{"formula": "non-polar orthorhombic HfO₂ (space group Pbcn) doped with 18.8 cat.% Fe and charge-balanced by oxygen vacancies on 4.69% of oxygen sites", "case": "unstressed, disorder represented by a single Hf₂₆Fe₆O₆₁ quasirandom cell", "xc": "r2SCAN+rVV10", "volume/cation [Å3]": 35.73, "net spin magnetic moment of the simulation cell, parallel initial spins [μ_B]": 30}
{"formula": "hydroxylated hexagonal La2O3(0001), with 10.0 OH per nm²", "case": "reaction O-H* + O-Hf(NMe2)3* → (O)2Hf(NMe2)2* + HNMe2 (later ligand exchange; following O-H* + Hf(NMe2)4 → O-Hf(NMe2)3* + HNMe2; the grafted Hf is bonded to one O and two OH of the surface), 1.20 nm² cell", "xc": "rev-vdW-DF2//r2SCAN+rVV10", "remark": "r2SCAN+rVV10 missed its lab check on barriers", "ΔE‡ [eV]": 0.20, "reverse barrier from the adsorbed products [eV]": 0.73, "maximum uphill energy along the full pathway through desorption, from any state to any later one [eV]": 0.59}
{"formula": "lithium–scandium neutral-atom pair in isolation", "case": "positive sign corresponds to δ+ on Sc, lowest electronic state obtained", "xc": "scalar-relativistic r2SCAN", "permanent dipole moment (PDM) at R = 0.7 Å [D]": 3.49, "permanent dipole moment (PDM) at R = 0.8 Å [D]": 3.57, "permanent dipole moment (PDM) at R = 0.9 Å [D]": 3.40, "permanent dipole moment (PDM) at R = 1 Å [D]": 3.04, "permanent dipole moment (PDM) at R = 1.1 Å [D]": 2.58, "permanent dipole moment (PDM) at R = 1.2 Å [D]": 2.00}
{"formula": "a-In-Ga-O (cation ratio In:Ga = 2:1)", "case": "Ga atom (neighbours O at 1.86, 1.86, 1.86 and 2.15 Å; nearest metal Ga at 2.88 Å; 1.82 Å from the defect) at an O vacancy (charge +1; the missing O was bonded to 2 In and 2 Ga; nearest metals Ga at 1.8 Å, Ga at 1.9 Å, In at 2.6 Å, In at 2.9 Å and Ga at 3.4 Å)", "xc": "LAK on r2SCAN geometries", "remark": "a learned potential made the glass; this form is never the stable one in HSE06", "local s spin magnetization inside the PAW sphere [electrons]": 0.016, "p-orbital spin population in the atom's PAW sphere [electrons]": 0.032, "d component of the site-projected spin magnetisation (PAW sphere) [electrons]": 0.012}
{"formula": "α-quartz SiO2", "sg": "P3221", "case": "P on Si's site next to a vacancy of Si, charge 0, spin 1/2, about C1 symmetry, nucleus: O with 1 O at 1.33 Å, part of the defect and with the most spin", "xc": "hybrid DFT (HSE06)", "¹⁷O A-tensor eigenvalue of smallest magnitude [MHz]": 75.9, "intermediate-magnitude principal value of the ¹⁷O hyperfine tensor [MHz]": 77.5, "largest-magnitude principal value of the ¹⁷O hyperfine tensor [MHz]": -290, "core-polarisation term of the isotropic ¹⁷O HFCC [MHz]": 102}
{"formula": "molybdenum (Mo)", "sg": "Im3̄m", "case": "(321) face", "xc": "RPBE//rev-vdW-DF2", "remark": "not checked against measurements", "specific surface energy [J m⁻²]": 2.8, "experiment": "Mo (Im-3m): mean surface energy = 1.96 J/m² (at melting point)"}
{"formula": "monoclinic hafnium(IV) oxide", "case": "interstitial hydrogen next to interstitial nitrogen (Hᵢ–Nᵢ), defect charge 0, C1 point symmetry", "xc": "HSE06 at r2SCAN's lattice", "d(H···O) from the defect H to the closest acceptor it faces [Å]": 1.826, "N–H bond length at the defect [Å]": 1.014}
{"formula": "dissociation of adsorbed SiFN(CH₃)₂ into adsorbed N(CH₃)₂ and SiF on Si-terminated C49 TiSi₂(021) (lattice parameters a < c < b)", "xc": "harmonic transition-state theory on RPBE//rev-vdW-DF2", "lg(k_fwd/s⁻¹) at 200 °C": 11.9, "lg(k_fwd/s⁻¹) at 300 °C": 12.2, "lg(k_fwd/s⁻¹) at 400 °C": 12.4, "log10 of the site-normalized backward rate constant in s⁻¹ at unit coverages, 300 °C": 9.8}
{"formula": "wurtzite CoO(0001) with 5.7 bridging OH per nm² (a model of native cobalt oxide)", "case": "reaction MoCl5 → MoCl4* + Cl* at a full inhibitor layer of aniline (bound by aniline + OH* → C6H6N* + H2O; 3.6 per nm²), 1.40 nm² slab cell, gas phase at 10 Pa", "xc": "transition-state theory on rev-vdW-DF2//r2SCAN+rVV10", "remark": "not checked against measurements; from a constrained structure, not a true saddle; its electronic state is in doubt; other bonds change too; the rate leaves out the wait in a deeper state, so may be far too fast; the top may be a constrained point on the way into the layer; this method nearly closes the oxide's gap; with estimated vibrations", "log10 of the rate constant of the reverse reaction in s⁻¹ at 400 °C": 3.3}
{"formula": "the gas-phase ion-pair formation e⁻ + RuO2I2 → RuOI2⁺ + O⁻ + e⁻", "xc": "CCSD(T)//ωB97X-D3(BJ)", "remark": "not checked against measurements; some of this molecule's thresholds have a large triples correction", "thermochemical threshold at 0 K [eV]": 11.65}
{"formula": "Pr-substituted m-phase ZrO₂ (P21/c) with a Pr cation fraction of 6.25% and a compensating O-vacancy fraction of 1.56%", "case": "unstressed, disorder represented by a single Zr₃₀Pr₂O₆₃ quasirandom cell", "xc": "hybrid DFT (HSE06)", "remark": "not checked against measurements; 4f levels left out", "calculated band gap (counting any defect levels) [eV]": 5.0}
{"formula": "a-Ga-Zn-O (cation ratio Ga:Zn = 1:5)", "case": "Zn atom (neighbours O at 1.93, 1.96, 2.00 and 2.03 Å; nearest metal Zn at 2.91 Å; 5.93 Å from the defect) at an O vacancy holding one H (charge 0; as H on metal; the missing O was bonded to 1 Ga and 2 Zn; nearest metals Ga at 1.6 Å, Zn at 2.1 Å, Zn at 2.9 Å, Zn at 3.1 Å and Zn at 3.5 Å)", "xc": "LAK on r2SCAN geometries", "remark": "not checked against measurements; a learned potential made the glass; the isotropic part lacks core polarization; this form is never the stable one in HSE06", "isotropic ⁶⁷Zn hyperfine coupling constant [MHz]": 6.1, "principal value of A(⁶⁷Zn) with the smallest magnitude [MHz]": 5.7, "intermediate-magnitude principal value of the ⁶⁷Zn hyperfine tensor [MHz]": 5.9, "⁶⁷Zn hyperfine principal value (largest in magnitude) [MHz]": 6.7}
{"formula": "molybdenite (moly disulfide)", "sg": "P6₃/mmc", "case": "oxygen substituting for sulfur next to tantalum substituting for molybdenum (OS–TaMo), 2H polytype, at the measured lattice, charge -1, Cs symmetry, local vibrational mode: the highest of 3", "xc": "RPBE", "harmonic vibrational frequency [cm^-1]": 529}
{"formula": "one Rh atom on free-standing pristine monolayer 1T-SnS2", "xc": "RPBE on r2SCAN+rVV10 geometries", "remark": "the same calculation in r2SCAN+rVV10 missed its lab check", "binding strength at the deepest site, measured from the isolated atom (positive if bound) [eV]": 4.05, "ΔETS for atom permeation, referenced to the gas-phase atom [eV]": -2.01}
{"formula": "Si0.5Ge0.5(100)-(2×1), with one H on each dimer atom", "case": "reaction Ge-H* + AsH3 → Ge-AsH2* + H2, 1.22 nm² cell", "xc": "r2SCAN+rVV10", "remark": "this method missed its lab check on barriers; one random arrangement of the alloy", "Ea from the adsorbed state [eV]": 1.88, "apparent activation energy relative to the separated reactants [eV]": 1.66}
{"formula": "perovskite (SrTiO₃)_8 containing 4 substitutional Ca at Sr positions", "case": "(001) layer, ε_biaxial = 0%, one quasi-random configuration, SG Pm, pseudocubic setting with a ≤ b", "xc": "DFT (LDA)", "remark": "not checked against measurements; for one orientation of the dopants", "a [Å]": 3.823, "b-axis lattice constant [Å]": 3.823, "lattice constant c [Å]": 3.810, "unit-cell volume per formula unit (V/Z) [Å3]": 55.67}
{"formula": "gaseous WCl5(AsH3)⁻", "case": "triplet, anion of: (arsine)pentachlorotungsten", "xc": "ωB97X-D3(BJ)", "Hirshfeld charge on W [e]": 0.27, "minimum Hirshfeld charge on a single Cl atom [e]": -0.32, "maximum Cl partial atomic charge (Hirshfeld) [e]": -0.28, "Hirshfeld charge on the arsine ligand [e]": 0.16, "Hirshfeld atomic spin population of tungsten": 1.50, "minimum Hirshfeld spin population on any Cl atom": 0.08}
{"formula": "wurtzite aluminium nitride", "case": "interstitial platinum (Ptᵢ)", "xc": "hybrid DFT (HSE06)", "nearest-neighbour Pt–N distance, charge state +4 [Å]": 2.07, "nearest-neighbour Pt–N distance, charge state +3 [Å]": 2.10, "nearest-neighbour Pt–N distance, charge state +1 [Å]": 1.94, "nearest-neighbour Pt–N distance, charge state 0 [Å]": 1.98, "nearest-neighbour Pt–N distance, charge state -2 [Å]": 2.23}
{"formula": "amorphous phase of In-Ga-Zn-O with 5:1:6 cation stoichiometry", "case": "Zn atom (bonded to 5 O at 2.01 to 2.19 Å), no defects, quench #2", "xc": "DFT (r2SCAN)", "remark": "such values missed their lab check; a learned potential made the glass", "electric quadrupole interaction constant C_Q(⁶⁷Zn) [MHz]": 10.2, "asymmetry ηQ of the quadrupole coupling tensor": 0.06}
{"formula": "H-terminated Si(111) (one H per top Si atom) with 6.9 H per nm² additionally adsorbed", "case": "removal of one surface atom as SiH3(g), surface unit cell of 1.15 nm²", "xc": "RPBE//r2SCAN+rVV10", "remark": "not checked against measurements; a rebuilt layer, which a real surface needn't reach; an upper bound", "lowest-energy removal cost among the sites examined, any ligands taken off the surface [eV]": 1.69}
{"formula": "gas-phase reaction H2 → 2 H", "xc": "CCSD(T)//PBE0-D3(BJ)", "remark": "not checked against measurements", "ΔrH(298 K) [kJ/mol]": 435.3}
{"formula": "gas-phase dissociation Ta(NMe2)4 → Ta(NMe2)3 + NMe2", "xc": "r2SCAN-D4//ωB97X-D3(BJ)", "remark": "not checked against measurements", "dissociation energy at 0 K [eV]": 3.45}
{"formula": "indium gallium zinc oxide (InGaZnO₄)", "sg": "P2/m", "case": "nitrogen substituting for oxygen next to nitrogen substituting for oxygen (NO–NO), ordered cation arrangement, most stable geometry at each charge q", "xc": "DFT (r2SCAN)", "remark": "the spin is unsure; not checked against measurements", "Ω_rel for q = +2 with EF at the valence-band maximum [Å3]": 12.8, "V_rel (q = +2, EF = CBM) [Å3]": 19.1}
{"formula": "Al₃Li", "sg": "Pm3̄m", "case": "lithium self-interstitial (Liᵢ), most favourable hollow-site position identified, excluding dumbbell configurations", "xc": "PBEsol + dilute-defect thermodynamics", "remark": "not checked against measurements", "apparent activation energy of defect formation at 300 °C in the perfectly stoichiometric compound [eV]": 2.21, "effective formation energy at 300 °C with 0.2 at.% excess Al [eV]": 2.25, "effective formation energy at 300 °C with 0.2 at.% excess Li [eV]": 2.16}